Computed values

Q: What does PBEsol + transition-state theory with r2SCAN vibrations give for tetragonal dihafnium silicide (Hf2Si) in I4/mcm, #140 (0.2 at.% excess Si) (remark: the same calculation in r2SCAN missed its lab check on diffusion in compounds; a lower path may exist)?
A: The Arrhenius activation energy at 300 °C of the net-transport (not tracer) diffusivity of Hf (in the basal plane) is 4.97 eV, the log10 of the net-transport (not tracer) diffusivity of Hf in cm²/s at 100 °C (in the basal plane) is -68.5, the log10 of the net-transport (not tracer) diffusivity of Hf in cm²/s at 300 °C (in the basal plane) is -45.1 and the log10 of the net-transport (not tracer) diffusivity of Hf in cm²/s at 400 °C (in the basal plane) is -38.6.

Task: estimate the CCSD(T)//ωB97X-D3(BJ) result for the gas-phase dissociation BEt → B + C2H5 (remark: not checked against measurements).
Answer: bond dissociation energy at 0 K 3.69 eV